Simulation summary

- o-phase Hf0.5Zr0.5O2(100) on an amorphous SiO2 layer, Hf atom (bonded to 1 N at 2.00 Å and 5 O at 2.00 to 2.31 Å; bonded to the added N; 0.6 Å into the orthorhombic Hf0.5Zr0.5O2 from the interface) at an O vacancy with added N (charge -1; 0.8 Å into the orthorhombic Hf0.5Zr0.5O2 from the interface) in a stack: r2SCAN ΔSCF on HSE06 geometries (remark: atoms' shifts narrowly missed their lab check; one small model of the interface; the alloy is an ordered stand-in; the frozen core made Hf's shifts 21% too large in test molecules) defect-induced shift in the Hf 4f binding energy of the same atom -0.97 eV